Simulation summary

Q: What does r²SCAN give for CoPb2 in C2/m (remark: doubtful; without LO-TO splitting)?
A: The maximum zone-center phonon frequency (no LO-TO splitting) is 221 cm^-1.

Task: estimate the r²SCAN result for RbTaCl6 in C2/m.
Answer: mean atomic volume 29.2 Å³ per atom

Task: estimate the r²SCAN result for La2CoO4 in Cmce (↑↓↑↓ spin stacking of (001) planes).
Answer: net magnetic moment μ 0.00 μB/atom

Q: What does r²SCAN+D3(BJ) give for TaTe2 in R3m (at 6 GPa)?
A: The bulk elastic modulus is 75 GPa.